crystal  space group  system  functional  remark  result
V$_7$BiO$_{12}$  Cm, No. 8  -  PBE+U  -  largest spin moment on one atom 2.010 μB
MnSn$_3$Te$_4$  Pm-3m, No. 221  -  DFT-r2SCAN  -  largest spin moment on one atom 4.613 μB
HfZrB$_2$  P4/mmm, No. 123  -  LAK  -  volume 14.7 Å³ per atom
Sn2GeSi  R3m  +2.4% biaxial strain in the (0001) plane  PBE0  -  computed smallest direct gap 0.682 eV
Ru$_2$CoPdSi$_8$  P4mm, No. 99  -  DFT-r2SCAN  doubtful: it includes the strain energy of another functional's geometry  formation energy -0.28 eV per atom
Y$_3$Sc$_2$InN$_6$  Pm, No. 6  [100]–[010] shear strain: +3.6%  DFT-PBEsol  -  hole mass (harmonic mean over directions) 0.428 m_e; energy relative to the unstrained cell 6.544 meV/atom; shear stress 4.471 GPa
Cs$_3$YBr$_6$  Fm-3m, No. 225  at 6 gigapascals  DFT-r2SCAN  -  volume 37.0 Å³ per atom
Li$_2$AgCl$_3$  Immm, No. 71  +2.4% (100) biaxial strain  PW91  doubtful  hole mass (harmonic mean over directions) 1.333 m_e
ZrS$_2$ (zirconium(IV) sulfide)  P2$_1$/c, No. 14  +1.2% (001) biaxial strain  MACE-MPA-0+D3(BJ) (machine-learned potential)  -  energy relative to the unstrained cell 2.697 meV/atom; mean in-plane stress, positive in tension 1.835 GPa
Cd$_2$SeTe  P3m1, No. 156  -3% (0001) biaxial strain  PET-OMat-S (machine-learned potential)  -  energy relative to the unstrained cell 13.39 meV/atom; mean in-plane stress, positive in tension -2.208 GPa
wurtz-stannite Li$_2$CdSnS$_4$  -  +3.6% biaxial strain parallel to (001), zero out-of-plane strain  DFT-PBEsol  -  hole mass (harmonic mean over directions) 0.592 m_e; energy relative to the unstrained cell 15.30 meV/atom; mean in-plane stress, positive in tension 2.810 GPa
Zr$_4$AgCu  C2/m, No. 12  -  DFT-PBEsol  -  formation energy -0.11 eV per atom
GdRuNiSi$_2$  I-4m2, No. 119  [001] axis strained by +2.25%, remaining dimensions unchanged  DFT-r2SCAN  -  magnetic moment 1.45 μB per atom
WIrO4  Pmmm  -1% uniaxial strain along [100]  DFT-PBE  -  density of states within about 0.4 eV of the Fermi level 0.477 states/eV per atom
AlIn$_7$P$_8$  P-6m2, No. 187  -  PBE+D3(BJ)  doubtful  density of states within about 0.4 eV of the Fermi level 0.093 states/eV per atom
InGaAlP3  P3m1  -  GW (G0W0@PBE)  -  computed smallest direct gap 1.894 eV